Simulation summary

| formula | space group | system | method | shortest Au–O bond length, q = +4 [angstrom] | shortest Au–O bond length, q = +3 [angstrom] | shortest Au–O bond length, q = +1 [angstrom] | shortest Au–O bond length, q = -1 [angstrom] |
|---|---|---|---|---|---|---|---|
| HfZrO4 | P21 | interstitial Au, an ordered alloy | DFT (r2SCAN) | 1.96 | 1.96 | 2.10 | 2.43 |